Calculated properties

formula & symmetry & method & remark & top optical phonon [cm-1] \\
\hline
Sr2ZrPbO6 & Fm-3m & MACE-MPA-0 (machine-learned potential) & without LO-TO splitting & 764 \\